Compound & Space group & Method & Result \\
\hline
intermetallic La6Ir2In & C2/m & DFT (r2SCAN) & PDOS(EF) of lanthanum 5d orbitals per eV per atom of La 0.73; PDOS(EF) of lanthanum 4f orbitals per eV per atom of La 0.095; PDOS(EF) of iridium 5d orbitals per eV per atom of Ir 0.20; PDOS(EF) of indium 5s orbitals per eV per atom of In 0.018; PDOS(EF) of indium 5p orbitals per eV per atom of In 0.39 \\
MnH2CPO6 & C2/m & r²SCAN+U & stiffness matrix element C11 75.4 GPa; stiffness matrix element C12 41.2 GPa; stiffness matrix element C13 40.8 GPa; stiffness matrix element C22 101 GPa; stiffness matrix element C23 54.2 GPa; stiffness matrix element C33 113 GPa \\
intermetallic La5Ga2 & Ibam & DFT (r2SCAN) & unscreened Drude plasma energy 2.51 eV; minimum Drude plasma frequency over polarization directions 2.05 eV; lowest plasmon energy 11.21 eV; plasmonic quality factor −ε1/ε2 at 633 nm 0.30; solar absorptance αs (opaque) 34 %; visible transmittance T_vis at a film thickness of 10 nm 18 % \\
bismuth gold sulfide (BiAuS2) & P1 & r²SCAN+rVV10 & electron effective mass along a direction 16° from [100] 0.20 m_e; electron effective mass along a direction 18° from [001] 0.61 m_e; electron effective mass m* along a direction tilted 23° from the reciprocal axis b* 1.1 m_e \\
intermetallic FeCo2 & C2/m & DFT (r2SCAN) & occupation n_3d per Fe atom 6.7; centroid of the occupied Fe 3d PDOS (EF = 0) -3.24 eV; occupation n_3d per Co atom 7.7; centroid of the occupied Co 3d PDOS (EF = 0) -3.10 eV \\
intermetallic Ti4Au3Sn2 & C2/m & DFT (r2SCAN) & occupation n_3d per Ti atom 3.0; centroid of the occupied Ti 3d PDOS (EF = 0) -1.86 eV; occupation n_5d per Au atom 9.6; centroid of the occupied Au 5d PDOS (EF = 0) -5.49 eV; occupation n_5s per Sn atom 1.5; centroid of the occupied Sn 5s PDOS (EF = 0) -8.35 eV \\
strontium palladium phosphide (SrPd3P) & Cm & DFT (r2SCAN) & interband ε2 at 3 eV 10; interband ε2 at 5 eV 4.2 \\
cesium strontium cadmium oxide (Cs2SrCd2O4) & C2/m & DFT (r2SCAN) & magnitude of CQ(Sr) 47.8 MHz; frequency of the uppermost Sr NQR line 7.86 MHz; cadmium electric field gradient (Vzz) -20.1 ×10²¹ V/m²; Cd-site field-gradient asymmetry parameter 0.51 \\